At the ωB97M-V//ωB97X-D3(BJ) level, the gas-phase reaction MoOCl4 + Si(OCH3)(OSiH3)3 → MoO(OSi(OSiH3)3)Cl3 + CH3Cl (second reactant: a molecular model of a methoxy group; surface modeled: silica) shows a Eckart tunneling factor at the highest transition state (100 °C) of 1.3, a Eckart tunneling factor at the highest transition state (200 °C) of 1.2, a Eckart tunneling factor at the highest transition state (300 °C) of 1.1 and a Eckart tunneling factor at the highest transition state (400 °C) of 1.1.

According to ωB97M-V/C-PCM//B3LYP-D4, the aqueous-phase reaction of H2O with Ge(OH)₃-GeH₃ (Ge cluster model) that breaks the Ge-Ge bond (pure water, 3 explicit water molecules added, direct adduct-free alternative to the lowest pathway identified) (remark: this method missed its lab check; ωB97M-V's barriers for Ge and SiGe are far above those from measured etch rates) has a Gibbs energy barrier at 25 °C (largest rise from the reactants or any minimum reached first) of 162.9 kJ/mol.

At the HISS level, a Ge dangling bond (backed by three Si) near the interface of SiO2 on relaxed Si0.75Ge0.25(001) (0.6 Å into the Si0.75Ge0.25 from interface 2) (remark: one site in one model; the same calculation in HSE06 failed its lab check on Si and SiC) shows a transition level above valence band of Si0.75Ge0.25 (0/-1) of 0.63 eV.

At the DFT (LDA) level, perovskite SrTiO3 with 1 Sn for Ti in 8 formula units (stress-free, space group R3, pseudocubic axes a ≤ b ≤ c) (remark: the same calculation in PBEsol on the r2SCAN+rVV10 structure missed its lab check) shows an optical permittivity along a of 5.90, an optical permittivity along b of 5.90 and an optical permittivity along c of 5.90.

According to B2GP-PLYP-D3(BJ)//ωB97X-D3(BJ), the gas-phase dissociation H2NCH2CH2NH2 → NH2CH2CH2 + NH2 (parent molecule: ethylenediamine) (remark: not checked against measurements) has a bond dissociation energy at 0 K of 3.55 eV.

At the CCSD(T)//ωB97X-D3(BJ) level, the dissociative attachment process e + OsOCl → Cl + OsO⁻ in the gas phase (remark: not checked against measurements; some of this molecule's thresholds have a large triples correction) shows a thermochemical threshold energy at 0 K of 2.53 eV.

According to r²SCAN+rVV10, a free-standing (100) film of 8 cation layers cut from rock salt (Fm-3m) MgO (2×2 cell, with 1 NH3 taken up on each face per 35 Å² cell) has an energy change from the bare film (per NH3 taken up, negative if favorable) of -0.608 eV.

At the optB88-vdW//rev-vdW-DF2 level, the COOH adsorbate on Co(0001) (remark: the same calculation in rev-vdW-DF2 missed its lab check) shows a formation energy (against H2O(g), CH4(g) and H2(g)) of 1.37 eV.

At the PBEsol on r²SCAN+rVV10 geometries level, a free-standing (001) slab of tetragonal (P42/nmc) HfO₂ with 6 cation layers (indexing cell 3.6 Å × 3.6 Å × 5.2 Å, O-to-NH substitution density of 1 per 25 Å² per side) (remark: not checked against measurements; it may have no barrier to the lower form; only metastable) shows a surface energy (mean of both faces, relative to the crystal and free NH3 and H2O at 0 K) of 2.0 J/m², an energy relative to the bulk monoclinic (P21/c) phase and free NH3 and H2O at 0 K of 672.0 meV per cation and an energy change from the bare film (per O replaced by NH, taking up NH3 and giving off H2O, negative if favorable) of 0.932 eV.

At the a mean-field microkinetic model on optB88-vdW//rev-vdW-DF2 (worse than guessing on published processes) level, MoSi₂ growth on Si-terminated h-MoSi₂(101̄1) by thermal ALD with sequential MoCl₅ and SiH₄ pulses (doses: 10 Pa for 2 s then 100 Pa for 10 s, with 5 s purges) (remark: this model missed its lab check; some by-products' volatility is assumed; saturation is unsure, as dense layers rebuild the surface; etching; that may be false, as this functional puts deposition too far uphill; the amount may depend on the film's assumed reach) shows a net Mo growth per cycle (300 °C) of -0.53 atoms/nm², a net Si growth per cycle (300 °C) of -1.1 atoms/nm², a net Mo growth per cycle (400 °C) of -5.0 atoms/nm² and a net Si growth per cycle (400 °C) of -10 atoms/nm².

At the ωB97M-V/C-PCM//B3LYP-D4 level, Ti-O bond breaking by H₃PO₄(aq) in TiO₂ modeled as a TiF₃-OTi(OH)₃ cluster (3 extra explicit H2O, [etchant] = 1 M, incoming ligand coordinates to the metal first) (remark: this method missed its lab check; includes the metal's uptake of water; the metal may hold too few waters; forms with a further bridge, which can be much lower, were left out) shows a Gibbs energy of the product complex relative to the separated reactants (25 °C) of 6.0 kJ/mol.

According to harmonic transition-state theory on rev-vdW-DF2, CH₂OH(ads) → CHOH(ads) + H(ads) on Si-terminated tetragonal WSi₂(112) (remark: this method missed its lab check on barriers) has a log10 of the forward rate constant in s⁻¹ (200 °C) of -2.6, a log10 of the forward rate constant in s⁻¹ (300 °C) of 0.1 and a log10 of the forward rate constant in s⁻¹ (400 °C) of 1.9.

At the HSE06 ΔSCF on r²SCAN+rVV10 geometries level, a Si atom (in C4H11OSi; bonded to O and 2 C, and to O of the surface) of the adsorbed product of the step O-H* + SiMe3(OEt) → O-SiMe2(OEt)* + CH4 on α-cristobalite SiO2(101) with 4.9 single silanols per nm² (coverage 0.61 per nm²) (remark: its lab check passed, but had no case like this; the product may have lower forms) shows a core-level Si 2p3/2 binding energy (from the vacuum level of the adsorbate-free surface, calibrated to one measured line) of 107.64 eV and a core-level Si 2p3/2 binding-energy shift (relative to the substrate's own line) of -1.05 eV.

At the r²SCAN+rVV10 level, the etch step (*N)2Si(OH)2 + H2O(g) → (*N)Si(OH)3 + *NH (H2O breaking the Si-N back bond; once the site has reacted with 1 H2O; the site also has a dative bond to *NH2) on (0001) surface of β-Si₃N₄ with 6.0 NH₂ nm⁻² and 6.0 NH nm⁻² (1.50 nm² surface cell) shows a Si-O distance at the transition state (a bond that the reaction forms) of 1.91 Å, a N-H distance at the transition state (a bond that the reaction forms) of 1.60 Å, a O-H distance at the transition state (a bond that the reaction breaks) of 1.05 Å, a Si-N distance at the transition state (a bond that the reaction breaks) of 2.48 Å and a lower bound on the transition state's imaginary frequency of 245 cm-1.

At the DFT (r2SCAN) level, an In atom (bonded to 6 O; 3.63 Å from the defect) at an O vacancy (charge 0; the missing O was bonded to 3 In; nearest metals In at 1.3 Å, In at 1.9 Å, In at 2.6 Å, In at 3.6 Å and Zn at 3.8 Å) in amorphous multicomponent oxide with In, Ga and Zn cations in a mole ratio of 3:1:2 (remark: not checked against measurements; a learned potential made the glass; with the core hole its sign may differ) shows an initial-state In 1s binding-energy shift (relative to its element's mean in the defect-free film) of -0.04 eV and an initial-state In 1s binding-energy shift (relative to the same atom without the defect) of -0.01 eV.

According to transition-state theory with Eckart tunneling on PW6B95-D3(BJ)//ωB97X-D3(BJ) (ωB97X-V for some structures), WCl₅ + SiHCl₃ → W(SiCl₃)Cl₄ + HCl (silylation, gas phase) (remark: not checked against measurements; strong spin-orbit coupling is left out) has a log10 of the rate constant in cm³ molecule⁻¹ s⁻¹ (100 °C, high-pressure limit) of -31.7, a log10 of the rate constant in cm³ molecule⁻¹ s⁻¹ (200 °C, high-pressure limit) of -28.1, a log10 of the rate constant in cm³ molecule⁻¹ s⁻¹ (300 °C, high-pressure limit) of -25.7 and a log10 of the rate constant in cm³ molecule⁻¹ s⁻¹ (400 °C, high-pressure limit) of -23.9.

At the ωB97X-D3(BJ) level, gaseous SMe (name: methanethiyl radical) shows a shortest C-H bond length of 1.091 Å, a longest C-H bond length of 1.096 Å and a C-S distance of 1.786 Å.

According to ωB97M-V//r²SCAN+rVV10, octafluorocyclobutane adsorbed on amorphous Al2O3 with 7.2 OH per nm² (adsorbed as the whole molecule, 0.90 per square nanometre) (remark: not checked against measurements; one small patch, and a learned potential made the glass; the surface is metastable, as it has a lower form; a bond of the surface opens) has an adsorption energy (negative if bound) of -0.76 eV.

At the DD-RSH-CAM level, W-site Er (Er(W)) in 2H-tungsten disulfide (remark: a charge may not be stable; this method missed its lab check) shows a lowest stable charge of -3 e.

According to RPBE, silicon solute at the Σ9 (114)[11̄0] coincidence-site-lattice symmetric tilt boundary in bcc molybdenum (one impurity atom per 0.84 nm²) (remark: the same calculation in r2SCAN missed its lab check) has a segregation energy from a substitutional site in bulk Mo (negative if bound) (most stable site) of -1.18 eV.

According to DFT (r2SCAN), Nb on Sn's site next to a vacancy of Sn in rutile SnO2 [P42/mnm] (charge -3, atom: O with 2 Sn at 1.92 to 1.95 Å, 2.2 Å from the defect) has a Bader charge of O (ground state) of -1.25 e and a change in the Bader charge of O (from the perfect crystal) of 0.04 e.

At the scalar-relativistic LDA level, an isolated Zr⁰–Zr⁰ atom pair (lowest state found, referenced to the free atoms) (remark: not checked against measurements) shows an interaction energy (1.4 Å apart) of 26.46 eV, an interaction energy (1.5 Å apart) of 14.05 eV, an interaction energy (1.6 Å apart) of 6.094 eV, an interaction energy (1.8 Å apart) of -1.796 eV, an interaction energy (2 Å apart) of -4.441 eV and an interaction energy (2.2 Å apart) of -5.003 eV.

At the ωB97M-V/SMD//B3LYP-D4 level, the aqueous reaction H2O + Zr(OH)3(NHZrF3) → Zr(OH)3(NH2) + ZrF3(OH) (undissociated molecules at 1 mol/L in pure water, no explicit solvent) (remark: checked against only a few measurements) shows a Gibbs energy of reaction at 25 °C of -63.1 kJ/mol and an electronic energy of reaction of -55.1 kJ/mol.

According to B2GP-PLYP-D3(BJ)//ωB97X-D3(BJ), the gas-phase dissociation GeH(CF3) → GeH + CF3 (remark: not checked against measurements) has a bond dissociation energy at 0 K of 2.65 eV.

At the RPBE on rescaled rev-vdW-DF2 geometries level, Cu in place of one Ru atom 4.6 Å below the Ru(10-10) surface (remark: the same calculation in rev-vdW-DF2 missed its lab check on pure metals) shows a substitution energy (Cu taken from solid Cu, Ru returned to solid Ru) of 0.80 eV.

According to hybrid DFT (HSE06), a complex of a vacant N site and N-site O (Va(N)–O(N)) in wurtzite aluminum nitride [P6₃mc] (global-minimum configuration found for each charge state) (remark: the pair may not be bound; its two charges lie on unlike sites or axes; not checked against measurements) has a transition level above the valence band top at a hydrostatic volume change of -1.5% (+2/+1) of 3.477 eV, a transition level above the valence band top at a hydrostatic volume change of +1.5% (+2/+1) of 3.490 eV, a transition level above the valence band top at -2% biaxial strain in the (001) plane (+2/+1) of 3.524 eV, a transition level above the valence band top at +2% biaxial strain in the (001) plane (+2/+1) of 3.341 eV, a transition level above the valence band top at -1% strain under uniaxial stress along [100] in the most favourable orientation (+2/+1) of 3.480 eV and a transition level above the valence band top at +1% strain under uniaxial stress along [100] in the most favourable orientation (+2/+1) of 3.449 eV.

According to harmonic transition-state theory on r²SCAN+rVV10//rev-vdW-DF2, COOH(a) → COH(a) + O(a) on the Ni(111) facet (remark: the same calculation in rev-vdW-DF2 missed its lab check on barriers) has a log10 of the forward rate constant in s⁻¹ (200 °C) of 1.2, a log10 of the forward rate constant in s⁻¹ (300 °C) of 3.2, a log10 of the forward rate constant in s⁻¹ (400 °C) of 4.6 and a log10 of the backward rate constant in s⁻¹ (300 °C, per site at unit coverages) of 1.6.

At the PBEsol + non-self-consistent spin-orbit coupling on rescaled r²SCAN geometries level, a free-standing 0.69 nm thick (100) film of ZrN [Fm-3m] (3 atomic layers, 300 K, current along [011]) (remark: not checked against measurements) shows a ballistic conductance per width (Fermi level shifted by -0.2 eV) of 7.79 G₀/nm, a ballistic conductance per width (Fermi level shifted by -0.1 eV) of 8.25 G₀/nm, a ballistic conductance per width (Fermi level shifted by +0.1 eV) of 8.66 G₀/nm and a ballistic conductance per width (Fermi level shifted by +0.2 eV) of 8.86 G₀/nm.

At the r²SCAN+rVV10 level, antipolar o-Hf₀.₅Zr₀.₅O₂ (Pbca) with 6.25% Ga cation substitution compensated by 1.56% vacancies on the O sublattice (on a (001) polar-phase template at +3% epitaxial strain, in its own energetically favored orientation, one Hf₁₅Zr₁₅Ga₂O₆₃ quasirandom configuration) shows a mean Bader charge of Ga of 1.98 e, a mean Bader charge of Hf of 2.73 e, a mean Bader charge of Zr of 2.68 e and a mean Bader charge of O of -1.35 e.

According to DFT (r2SCAN), an H atom (neighbours In at 1.81 Å (which has 5 O), In at 2.14 Å (5 O); nearest O at 2.76 and 2.82 Å) at an O vacancy holding one H (charge +1; as H on metal; the missing O was bonded to 3 In; nearest metals In at 1.9 Å, In at 2.3 Å, In at 2.4 Å, In at 3.4 Å and In at 4.0 Å) in amorphous In2O3 (remark: such values missed their lab check, which had only other elements; a learned potential made the glass) has a quadrupole coupling C_Q of ²H of 0.046 MHz and a field-gradient asymmetry η of 0.43.

At the ωB97M-V//ωB97X-D3(BJ) level, the gas-phase dissociation Ga(EtCp)Me2⁻ → Ga(EtCp)Me + CH3⁻ (remark: not checked against measurements) shows a dissociation energy at 0 K of 3.20 eV.

At the ωB97M-V//PBE0-D3(BJ) level, the gas-phase reaction BCl(OiPr)2 → BCl(OiPr) + OiPr (remark: not checked against measurements) shows a bond dissociation enthalpy at 298 K of 571.0 kJ/mol, a Gibbs energy of reaction at 298 K and 1 bar of 511 kJ/mol, a Gibbs energy of reaction at 500 K and 1 bar of 468 kJ/mol and a Gibbs energy of reaction at 700 K and 1 bar of 426 kJ/mol.